With PET-OMat-S (machine-learned potential), we obtain for monoclinic I4 Pb1 Rb2 (space group C2/m) a lowest ω_opt(Γ) (< 0 if imaginary) of 29.81 cm⁻¹. With DFT-PBEsol, we obtain for KZrTe2 (space group R3m) a lowest ω_opt(Γ) (< 0 if imaginary) of 93.51 cm⁻¹. With Stillinger-Weber (force field), we obtain for tetragonal Hg4 S1 Se2 Te1 (space group I-42m) a lowest ω_opt(Γ) (< 0 if imaginary) of 59.94 cm⁻¹. With EAM (force field), we obtain for hexagonal Cu5 Ta1 (space group P-62m) a lowest ω_opt(Γ) (< 0 if imaginary) of 101.1 cm⁻¹. Calculations on HfZrGeO6 (space group P3m1) with MACE-MPA-0 (machine-learned potential) yield a lowest ω_opt(Γ) (< 0 if imaginary) of -108.7 cm⁻¹. Calculations on tetragonal Cr1 Mn8 (space group I4/mmm) with PET-OMat-S (machine-learned potential) yield a lowest ω_opt(Γ) (< 0 if imaginary) of -94.79 cm⁻¹. With hybrid DFT (HSE06), we obtain for tetragonal Au4 In3 La1 (space group P4/mmm) a lowest ω_opt(Γ) (< 0 if imaginary) of -41.59 cm⁻¹. Calculations on Ru3Ni (space group Pmm2) with MACE-MPA-0 (machine-learned potential) yield a lowest ω_opt(Γ) (< 0 if imaginary) of 110.4 cm⁻¹. Calculations on trigonal Bi1 Co3 Cu1 In1 (space group P3m1) with PET-OMat-S (machine-learned potential) yield a lowest ω_opt(Γ) (< 0 if imaginary) of 80.94 cm⁻¹. Calculations on tetragonal Fe1 Rh6 Ta1 (space group P4/mmm) with SevenNet-l3i5 (machine-learned potential) yield a lowest ω_opt(Γ) (< 0 if imaginary) of 68.80 cm⁻¹. Calculations on tetragonal Al1 As3 Ga2 (space group I-4m2) ((001) plane strained biaxially by +2.4%) with PET-OMat-S (machine-learned potential) yield a lowest ω_opt(Γ) (< 0 if imaginary) of 75.40 cm⁻¹. Calculations on AgTi4 (space group R-3m) with EAM (force field) yield a lowest ω_opt(Γ) (< 0 if imaginary) of 51.18 cm⁻¹. With rVV10, we obtain for hexagonal Ba4 Cu1 Pd1 Zn2 (space group P-6m2) a lowest ω_opt(Γ) (< 0 if imaginary) of 14.71 cm⁻¹. With PET-OMat-S (machine-learned potential), we obtain for trigonal Ag3 Sn4 (space group P-3m1) a lowest ω_opt(Γ) (< 0 if imaginary) of 41.83 cm⁻¹. Calculations on orthorhombic Au2 U1 (space group Cmcm) with SevenNet-0 (machine-learned potential) (remark: doubtful: it relaxed to a cell whose proportions differ from the given one's by over 8%) yield a lowest ω_opt(Γ) (< 0 if imaginary) of 16.45 cm⁻¹. Calculations on trigonal O8 Pb1 S2 Zn1 (space group P-3) with DFT-PBEsol yield a lowest ω_opt(Γ) (< 0 if imaginary) of 13.87 cm⁻¹, an ε_∞ (isotropic average) of 3.380, an orientationally averaged refractive index in the long-wavelength limit of 1.838 and a birefringence (n_e − n_o) of -0.042. With GAM, we obtain for tetragonal As4 Hg1 Mg1 Sn2 (space group I-4) a lowest ω_opt(Γ) (< 0 if imaginary) of 40.08 cm⁻¹. Calculations on tetragonal Se4 V1 Y1 (space group I4_1/a) with PET-OMAD-S (machine-learned potential) yield a lowest ω_opt(Γ) (< 0 if imaginary) of 30.84 cm⁻¹. Calculations on triclinic C10H18Br2N4S2Sn (space group P-1) (pressurized to 1 GPa) with PET-OMat-S+D3(BJ) (machine-learned potential) yield a lowest ω_opt(Γ) (< 0 if imaginary) of 49.57 cm⁻¹. With BEEF-vdW, we obtain for RbCuSi2 (space group P42/mmc) a lowest ω_opt(Γ) (< 0 if imaginary) of -53.85 cm⁻¹. With hybrid DFT (HSE06), we obtain for tetragonal In2 O2 Te1 (space group I4/mmm) a lowest ω_opt(Γ) (< 0 if imaginary) of -56.95 cm⁻¹. With DFT-PBEsol, we obtain for gamma-lithium orthophosphate (+3% biaxial strain parallel to (010), zero out-of-plane strain) a lowest ω_opt(Γ) (< 0 if imaginary) of 88.52 cm⁻¹. With DFT-PBEsol, we obtain for orthorhombic Al1 Ga1 In2 Sb4 (space group Amm2) (+1% biaxial strain parallel to (001), zero out-of-plane strain) a lowest ω_opt(Γ) (< 0 if imaginary) of 35.16 cm⁻¹. With DFT-PBEsol, we obtain for hexagonal Cu1 Ga1 Hf1 (space group P-62m) a lowest ω_opt(Γ) (< 0 if imaginary) of 95.70 cm⁻¹. With DFT (LDA), we obtain for cubic Ir4 Mg1 Sc1 (space group F-43m) a lowest ω_opt(Γ) (< 0 if imaginary) of -41.38 cm⁻¹. With PET-OMAD-S (machine-learned potential), we obtain for monoclinic As1 Cl3 Cu3 (space group Pm) a lowest ω_opt(Γ) (< 0 if imaginary) of 42.31 cm⁻¹. Calculations on Cs3AsO2S2 (space group Imm2) with PET-MAD-S 1.6 (machine-learned potential) yield a lowest ω_opt(Γ) (< 0 if imaginary) of -43.49 cm⁻¹. With DFT-PBEsol, we obtain for trigonal Al1 As2 Bi1 Ga2 (space group P3m1) a lowest ω_opt(Γ) (< 0 if imaginary) of 20.13 cm⁻¹. Calculations on CsLiSe (space group Cmcm) with PET-MAD-S 1.6+D3(BJ) (machine-learned potential) yield a lowest ω_opt(Γ) (< 0 if imaginary) of -63.96 cm⁻¹. Calculations on tetragonal Co3 Ga2 (space group P4/mmm) with MACE-MPA-0 (machine-learned potential) yield a lowest ω_opt(Γ) (< 0 if imaginary) of 78.80 cm⁻¹. With MACE-MPA-0 (machine-learned potential), we obtain for monoclinic Be2 Hg1 S4 Zn1 (space group Cm) a lowest ω_opt(Γ) (< 0 if imaginary) of 41.72 cm⁻¹. Calculations on tetragonal Fe3 Ta2 Ti1 (space group P4/mmm) with DFT (LDA) yield a lowest ω_opt(Γ) (< 0 if imaginary) of 76.76 cm⁻¹.